Computed values

1. Al8Hf3Sc (P3m1, trigonal): r²SCAN absorption of a small sphere in water (400 to 700 nm) 11 μm²/μm³, absorption of a small sphere in water (700 to 1350 nm) 3.9 μm²/μm³
2. MoPbRbF6 (Imma, orthorhombic): r2SCAN+U other spins edge below the valence band top 1.24 eV, other spins edge above the conduction band bottom 0.15 eV
3. C4H7CdN3O6S (P-1, triclinic): r2SCAN+rVV10 bulk modulus 26 GPa
4. C12H12Br2CdN2O2 (P-1): HSE calculated band gap 3.48 eV
5. AgSb3Te4 (I4/mmm): r2SCAN+rVV10 (remark: metallic, and in good metals electrons carry most of the heat) bulk over shear modulus 2.99, longitudinal sound speed 3.45 km/s, transverse sound speed 1.66 km/s, mean sound speed 1.86 km/s, Debye temperature 180 K, minimum lattice thermal conductivity 0.40 W/(m K)
6. AlMg11Ca (C2/m, monoclinic): r²SCAN formation energy -0.03 eV per atom
7. UY2Na3Se6 (C2/m, monoclinic): r2SCAN+rVV10 net magnetic moment 0.25 μB per atom
8. IrRuY2 (Fm-3m, cubic): r²SCAN elastic constant (C11) 222 GPa, elastic constant (C12) 86.1 GPa, elastic constant (C44) 53.8 GPa